Computed values

| formula | space group | functional | result |
|---|---|---|---|
| SrAuIn | Pnma | DFT-r2SCAN | absolute value of eQV_zz/h at the gold nucleus 312 MHz; highest Au NQR frequency 156 MHz |
| NaHgAs | Fddd | r²SCAN+rVV10 | absolute value of eQV_zz/h at the mercury nucleus 681 MHz; highest Hg NQR frequency 344 MHz |
| Ba<sub>2</sub>IrIn<sub>6</sub> | P-3m1 | DFT-r2SCAN | absolute value of eQV_zz/h at the iridium nucleus 29.3 MHz; highest Ir NQR frequency 14.6 MHz |
| Ba<sub>2</sub>LaMg | P4mm | DFT-r2SCAN | absolute value of eQV_zz/h at the magnesium nucleus 0.344 MHz; highest Mg NQR frequency 0.103 MHz |
| YPtAu | I4mm | DFT-r2SCAN | absolute value of eQV_zz/h at the gold nucleus 184 MHz; highest Au NQR frequency 92.1 MHz |
| NaOsCl<sub>5</sub> | C2/c | r²SCAN+rVV10 | absolute value of eQV_zz/h at the osmium nucleus 393 MHz; highest Os NQR frequency 208 MHz |
| Ba<sub>2</sub>Pt<sub>3</sub>AuSi<sub>4</sub> | P-4m2 | DFT-r2SCAN | absolute value of eQV_zz/h at the gold nucleus 93.2 MHz; highest Au NQR frequency 46.6 MHz |
| Pd<sub>2</sub>CuAu<sub>3</sub>In<sub>3</sub> | P-62m | DFT-r2SCAN | absolute value of eQV_zz/h at the gold nucleus 49.8 MHz; highest Au NQR frequency 24.9 MHz |
| Rb<sub>2</sub>HgIn<sub>2</sub>I<sub>6</sub> | P-1 | r²SCAN+rVV10 | absolute value of eQV_zz/h at the mercury nucleus 584 MHz; highest Hg NQR frequency 293 MHz |
| NaHgCdF6 | Pc | DFT-r2SCAN | absolute value of eQV_zz/h at the mercury nucleus 92.5 MHz; highest Hg NQR frequency 52.6 MHz |
| tetra-auricupride (CuAu) | - | DFT-r2SCAN | absolute value of eQV_zz/h at the gold nucleus 83.0 MHz; highest Au NQR frequency 41.5 MHz |
| CoIrGe4 | P4/mmm | DFT-r2SCAN | absolute value of eQV_zz/h at the iridium nucleus 104 MHz; highest Ir NQR frequency 52.2 MHz |